Ag₂Na₃Cl₅ (Immm, orthorhombic)
functional: r2SCAN
Voigt–Reuss–Hill shear modulus: 13.93 GPa
Hill-averaged Young's modulus: 36.92 GPa

Al₂Ga₂N₃As (Cm, monoclinic), (010) face, film 8.4 angstroms in thickness
functional: PBE
mean NN distance: 1.957 Å
film thickness t from the outermost nuclear positions: 8.368 Å
shortest interatomic distance d_min: 1.803 Å

YCBr (C2/m, monoclinic), Br_C×, relative to the pure elements, supercell of 24 atoms
functional: r2SCAN
remark: doubtful: it includes the strain energy of another functional's geometry
defect formation energy: 3.12 eV

NbLi₃Te₃S (R3m, rhombohedral)
functional: PBE
compression modulus: 10 GPa

NiPdP (P31m, trigonal), Ni_Pd×, supercell of 27 atoms
functional: PBEsol
average displacement of first-nearest-neighbor atoms away from the defect site: -0.055 Å
greatest distance moved by any host atom: 0.107 Å

Mg₇Ge₇C₂N₁₂ (P1̄, triclinic), intermediate pair configuration
functional: PBE
calculated maximum gap around the Fermi energy: 1.773 eV
calculated gap between the highest occupied and lowest unoccupied levels: 0.000 eV

SnGeSTe (R3m, rhombohedral)
functional: PBEsol
calculated direct band gap: 0.179 eV

chalcopyrite SnCdP₂
functional: PET-MAD-S 1.6 (machine-learned potential)
Voigt–Reuss–Hill shear modulus: 26.07 GPa
Hill-averaged Young's modulus: 68.48 GPa
elastic constant C11: 82.87 GPa
elastic constant C12: 50.87 GPa
elastic constant C13: 50.90 GPa
elastic constant C33: 80.37 GPa